Simulation summary

tetragonal Ag2Nb3 (space group No. 139)
functional: WC
remark: doubtful: it includes the strain energy of another functional's geometry
enthalpy of formation: 0.09 eV/atom

tetragonal NiLaBN (space group No. 129)
functional: WC
remark: doubtful: it includes the strain energy of another functional's geometry
enthalpy of formation: -1.14 eV/atom

trigonal Ga6Ti10C (space group No. 162)
functional: PBEsol
enthalpy of formation: -0.57 eV/atom

tetragonal Pt2La2Ca (space group No. 127)
functional: MACE-MPA-0 (machine-learned potential)
enthalpy of formation: -0.99 eV/atom

CaCo4As2 (space group P42/mnm)
functional: HSE06
remark: doubtful: it includes the strain energy of another functional's geometry
enthalpy of formation: -0.47 eV/atom

tetragonal AgNiCo2 (space group No. 99)
functional: MACE-MPA-0 (machine-learned potential)
enthalpy of formation: 0.19 eV/atom

tetragonal Rb3O4F (space group No. 139)
functional: PBEsol
enthalpy of formation: -1.26 eV/atom

tetragonal Co2Fe3 (space group No. 139)
functional: MACE-MPA-0 (machine-learned potential)
enthalpy of formation: -0.05 eV/atom

tetragonal Ga2S5 (space group No. 87)
functional: HSE06
enthalpy of formation: -0.35 eV/atom

La8Bi2As3PTe2 (space group C2/m)
functional: PET-OMAD-S (machine-learned potential)
enthalpy of formation: -1.31 eV/atom

monoclinic ordered Ga0.5Al0.125In0.375As0.75Sb0.25 (space group No. 8)
functional: PBEsol+D3(BJ)
remark: doubtful: it includes the strain energy of another functional's geometry
enthalpy of formation: -0.15 eV/atom

tetragonal ordered Hg0.5Zn0.5SnSb2 (space group No. 82)
functional: WC
enthalpy of formation: 0.04 eV/atom